reaction MoHCp(CO)3(g) + 10 N2O(g) → Mo(s) + 5 CO2(g) + 3 CO(g) + 3 H2(g) + 10 N2(g) by optB88-vdW//rev-vdW-DF2 (remark: this method missed its lab check, putting depositions too far uphill) => E$_{elec}$(products) − E$_{elec}$(reactants) -21.27 eV, reaction free energy at 200 °C with each gas at 1 bar -29.02 eV, reaction free energy at 300 °C with each gas at 1 bar -30.41 eV, reaction free energy at 400 °C with each gas at 1 bar -31.83 eV
the reaction Ir(C2H4)2(acac)(g) + 3/2 HCHO(g) → Ir(s) + 7/2 C2H4(g) + 7/2 CO(g) + 2 H2(g), acac: acetylacetonate by r2SCAN+rVV10//rev-vdW-DF2 (remark: this method missed its lab check, putting depositions too far uphill) => E$_{elec}$(products) − E$_{elec}$(reactants) 4.36 eV, reaction free energy at 200 °C with each gas at 1 bar -0.97 eV, reaction free energy at 300 °C with each gas at 1 bar -1.93 eV, reaction free energy at 400 °C with each gas at 1 bar -2.88 eV
the reaction RhF6(g) + 3 [AlH(CH3)2]2(g) → Rh(s) + 1/2 Al(CH3)3(g) + 5 Al(CH3)2F(g) + 1/2 Al(CH3)F2(g) + 3 H2(g) by RPBE//rev-vdW-DF2 (remark: this method missed its lab check, putting depositions too far uphill) => E$_{elec}$(products) − E$_{elec}$(reactants) -13.86 eV, reaction free energy at 200 °C with each gas at 1 bar -17.85 eV, reaction free energy at 300 °C with each gas at 1 bar -18.62 eV, reaction free energy at 400 °C with each gas at 1 bar -19.40 eV
overall ALD reaction RuCl4(g) + 4 Al(CH3)3(g) → Ru(s) + 4 Al(CH3)2Cl(g) + 4 CH3(g) by r2SCAN+rVV10//rev-vdW-DF2 (remark: this method missed its lab check, putting depositions too far uphill) => E$_{elec}$(products) − E$_{elec}$(reactants) -0.30 eV, reaction free energy at 200 °C with each gas at 1 bar -2.60 eV, reaction free energy at 300 °C with each gas at 1 bar -3.02 eV, reaction free energy at 400 °C with each gas at 1 bar -3.43 eV
reaction MoOCl4(g) + 5 SiH4(g) → MoSi2(s) + 2 SiCl2(g) + SiO(g) + 10 H2(g) by rev-vdW-DF2 (remark: this method missed its lab check, putting depositions too far uphill) => E$_{elec}$(products) − E$_{elec}$(reactants) -0.11 eV, reaction free energy at 200 °C with each gas at 1 bar -4.50 eV, reaction free energy at 300 °C with each gas at 1 bar -5.32 eV, reaction free energy at 400 °C with each gas at 1 bar -6.17 eV
overall reaction Ni(CO)$_4$(g) + 2 SiH$_4$(g) = NiSi$_2$(s) + 4 CO(g) + 4 H$_2$(g) by r2SCAN+rVV10//rev-vdW-DF2 (remark: this method missed its lab check, putting depositions too far uphill) => E$_{elec}$(products) − E$_{elec}$(reactants) 1.53 eV, reaction free energy at 200 °C with each gas at 1 bar -1.66 eV, reaction free energy at 300 °C with each gas at 1 bar -2.26 eV, reaction free energy at 400 °C with each gas at 1 bar -2.87 eV
reaction TiCl4(g) + 7/2 [AlI3]2(g) + 13/2 H2(g) → Al3Ti(s) + 4 AlClI2(g) + 13 HI(g) by r2SCAN+rVV10//rev-vdW-DF2 (remark: this method missed its lab check, putting depositions too far uphill) => E$_{elec}$(products) − E$_{elec}$(reactants) 15.43 eV, reaction free energy at 200 °C with each gas at 1 bar 10.33 eV, reaction free energy at 300 °C with each gas at 1 bar 9.39 eV, reaction free energy at 400 °C with each gas at 1 bar 8.47 eV
reaction Co(Me-amd)2(g) + 4/3 AlH(CH3)2(g) → CoAl(s) + 1/3 AlH2(Me-amd)(g) + 5/3 CH3CN(g) + 13/6 C2H4(g) + 5/3 HCN(g) + 25/6 H2(g), Me-amd: N,N'-dimethylacetamidinate by rev-vdW-DF2 (remark: this method missed its lab check, putting depositions too far uphill) => E$_{elec}$(products) − E$_{elec}$(reactants) 3.25 eV, reaction free energy at 200 °C with each gas at 1 bar -2.30 eV, reaction free energy at 300 °C with each gas at 1 bar -3.25 eV, reaction free energy at 400 °C with each gas at 1 bar -4.20 eV
reaction Sc(acac)3(g) + 3 [AlI3]2(g) + 6 H2(g) → Al3Sc(s) + 3 Al(acac)I2(g) + 12 HI(g), acac: acetylacetonate by rev-vdW-DF2 (remark: this method missed its lab check, putting depositions too far uphill) => E$_{elec}$(products) − E$_{elec}$(reactants) 11.56 eV, reaction free energy at 200 °C with each gas at 1 bar 7.58 eV, reaction free energy at 300 °C with each gas at 1 bar 6.84 eV, reaction free energy at 400 °C with each gas at 1 bar 6.12 eV
reaction Rh(acac)(CO)2(g) + Al(C2H5)3(g) → RhAl(s) + CH3CCC(CH3)O(g) + CH3CHO(g) + 2 C2H4(g) + 2 CO(g) + 2 H2(g), acac: acetylacetonate by r2SCAN+rVV10//rev-vdW-DF2 (remark: this method missed its lab check, putting depositions too far uphill) => E$_{elec}$(products) − E$_{elec}$(reactants) 4.38 eV, reaction free energy at 200 °C with each gas at 1 bar -0.39 eV, reaction free energy at 300 °C with each gas at 1 bar -1.24 eV, reaction free energy at 400 °C with each gas at 1 bar -2.08 eV
reaction 2 NiCp2(g) + 2 SiHCl3(g) + 2 H2(g) → Ni2Si(s) + SiCl4(g) + 4 CpH(g) + 2 HCl(g) by r2SCAN+rVV10//rev-vdW-DF2 (remark: this method missed its lab check, putting depositions too far uphill) => E$_{elec}$(products) − E$_{elec}$(reactants) -1.11 eV, reaction free energy at 200 °C with each gas at 1 bar -1.63 eV, reaction free energy at 300 °C with each gas at 1 bar -1.79 eV, reaction free energy at 400 °C with each gas at 1 bar -1.94 eV
reaction Co(iPr-dad)2(g) + Si2Cl6(g) → CoSi(s) + 4 CH3CHCH2(g) + SiCl2(g) + 4 HCN(g) + 4 HCl(g), iPr-dad: 1,4-diisopropyl-1,4-diazabutadiene by RPBE//rev-vdW-DF2 (remark: this method missed its lab check, putting depositions too far uphill) => E$_{elec}$(products) − E$_{elec}$(reactants) 8.15 eV, reaction free energy at 200 °C with each gas at 1 bar -1.58 eV, reaction free energy at 300 °C with each gas at 1 bar -3.37 eV, reaction free energy at 400 °C with each gas at 1 bar -5.15 eV
reaction Ta(CH3)3Cl2(g) + H2(g) → Ta(s) + 3 CH3(g) + 2 HCl(g) by optB88-vdW//rev-vdW-DF2 (remark: this method missed its lab check, putting depositions too far uphill) => E$_{elec}$(products) − E$_{elec}$(reactants) 6.63 eV, reaction free energy at 200 °C with each gas at 1 bar 4.34 eV, reaction free energy at 300 °C with each gas at 1 bar 3.92 eV, reaction free energy at 400 °C with each gas at 1 bar 3.50 eV